Compound & Symmetry & Method & G$_{Hill}$ [GPa] & Modulus of elasticity (Hill average) [GPa] & Elastic constant C$_{11}$ [GPa] & Elastic constant C$_{12}$ [GPa] & Elastic constant C$_{44}$ [GPa] & Poisson's ratio (Hill) \\
\hline
Mg$_{3}$Sb & #221 & PET-OMAD-S (machine-learned potential) & 9.87 & 27.62 & 55.94 & 40.64 & 11.71 & 0.399 \\